Computed values

compound, space group, system, method, remark, surface energy per unit area [J m⁻²], lab value
InLaRu, "P-62m, hexagonal", "(10-10)-oriented surface, slab thickness = 12.9 Å", vdW-DF-cx, doubtful: it includes the strain energy of another functional's geometry, 1.44, -
Ag₂Te₃, "Immm, orthorhombic", "(001)-oriented surface, slab thickness = 5.0 Å", r²SCAN, -, 0.27, -
Bi₂Sb₂Te₃, "R-3m, rhombohedral", "(11-20)-oriented surface, slab thickness = 6.6 Å", HISS, doubtful: it includes the strain energy of another functional's geometry, 0.38, -
Si2CGe, Cm, "(010) surface, 10.0 Å film", r2SCAN+rVV10, doubtful: it includes the strain energy of another functional's geometry, 1.29, -
AgTiZr, "I4mm, tetragonal", "(110)-oriented surface, slab thickness = 8.7 Å", HSE, doubtful: it includes the strain energy of another functional's geometry, 1.97, -
InGaAl3Sb5, Imm2, "(010) surface, 8.8 Å film", HSE, -, 0.55, -
CdHg2Te3, I-4m2, "(100) surface, 4.6 Å film", GGA-PBEsol, -, 0.17, -
Cu₂InSSe₂, "Cc, monoclinic", "(010)-oriented surface, slab thickness = 11.7 Å", PET-OMat-S (machine-learned potential), -, 0.39, -
Mg6ZnIn2, P-62m, "(10-10) surface, 7.0 Å film", PET-OMat-S (machine-learned potential), -, 0.59, -
Ba₂Se₄Ti, "I4/mmm, tetragonal", "(100)-oriented surface, slab thickness = 9.8 Å", PET-OMat-S (machine-learned potential), -, 0.29, -
TiRuSi, Pnma, "(010) surface, 3.9 Å film", GGA-PBEsol, -, 2.32, -
Au₂Si₂Yb, "I4/mmm, tetragonal", "(100)-oriented surface, slab thickness = 10.6 Å", PBEsol+D3(BJ), doubtful: it includes the strain energy of another functional's geometry, 1.71, -
Fe₂NiPdPt₂, "Cm, monoclinic", "(010)-oriented surface, slab thickness = 7.6 Å", HSE12, doubtful: it includes the strain energy of another functional's geometry, 1.81, -
Hf₂InPt₂Sb, "I-42d, tetragonal", "(110)-oriented surface, slab thickness = 6.7 Å", r²SCAN, -, 1.85, -
CoNiSb₂Zr₂, "I-42d, tetragonal", "(110)-oriented surface, slab thickness = 6.4 Å", BEEF-vdW, doubtful: it includes the strain energy of another functional's geometry, 1.37, -
InNbTi₂, "Fm-3m, cubic", "(110)-oriented surface, slab thickness = 4.6 Å", PET-OMAD-S (machine-learned potential), -, 1.63, -
La2PtPd2, Immm, "(100) surface, 12.4 Å film", DFT-LDA, doubtful: it includes the strain energy of another functional's geometry, 1.35, -
TiPd3, I4/mmm, "(100) surface, 3.9 Å film", HSE, doubtful: it includes the strain energy of another functional's geometry, 1.79, -
GeTe₄Zn₂, "I-42m, tetragonal", "(101)-oriented surface, slab thickness = 16.0 Å", r²SCAN, -, 0.27, -
AuIn3, Pmmn, "(001) surface, 18.1 Å film", HSE, doubtful: it includes the strain energy of another functional's geometry, 0.44, -
Hg2ZnSTe2, I-4m2, "(100) surface, 4.3 Å film", HSE, doubtful: it includes the strain energy of another functional's geometry, 0.13, -
SrAgVTe3, P21/m, "(010) surface, 4.2 Å film", r²SCAN, doubtful: it includes the strain energy of another functional's geometry, 0.33, -
AuKSe, "Cmcm, orthorhombic", "(010)-oriented surface, slab thickness = 8.1 Å", optPBE-vdW, doubtful: it includes the strain energy of another functional's geometry, 0.30, -
Sc4TiN4, I4/m, "(100) surface, 13.9 Å film", GGA-PBEsol, -, 2.00, -
CdO, "Fm-3m, cubic", "(001)-oriented surface, slab thickness = 16.5 Å", SOGGA, -, 0.70, "CdO (Fm-3m): mean surface energy 0.5 J/m² (rough surface enthalpy from heat of dissolution of powder, heat of solution calorimetry)"
Hf2Zr3C5, C2/m, "(100) surface, 4.7 Å film", SevenNet-0 (machine-learned potential), -, 3.62, -
CoPtSi, F-43m, "(110) surface, 7.7 Å film", MACE-MPA-0 (machine-learned potential), -, 1.75, -
Ba2SrCa, P4mm, "(110) surface, 6.8 Å film", HSE, doubtful: it includes the strain energy of another functional's geometry, 0.34, -
Ge₃Si₃Ta₂W, "C2, monoclinic", "(001)-oriented surface, slab thickness = 19.8 Å", DFT-LDA, doubtful: it includes the strain energy of another functional's geometry, 2.18, -
WFe5Al4, P4/mmm, "(101) surface, 5.6 Å film", r²SCAN, doubtful: the reference from which the result counts may be unsound, 2.24, -
CGeSi, "Cm, monoclinic", "(010)-oriented surface, slab thickness = 5.0 Å", r²SCAN, -, 1.37, -
BaScSi, P4/nmm, "(100) surface, 11.9 Å film", GGA-PBEsol, -, 0.92, -